| formula | space group | case | functional | remark | formation energy [eV] |
|---|---|---|---|---|---|
| Sc4InGa3N8 | P3m1 | neutral N vacancy (site 3 of 8), 48-atom cell, from the pure elements | HSE06 | doubtful: it includes the strain energy of another functional's geometry | 4.80 |